At the LDA level, Pb2 S1 Se2 Zn1 (space group No. 164) shows a volume per atom of 23.1 Å³ per atom. At the PBEsol level, Ga2 S2 Se2 Sr1 (space group No. 66) shows a volume per atom of 24.6 Å³ per atom.